Simulation summary

Pd₃AuSn₆ (space group R3̄m) was studied in PBEsol, where its lowest zone-center optical phonon frequency (negative if imaginary) equals 39.34 cm^-1.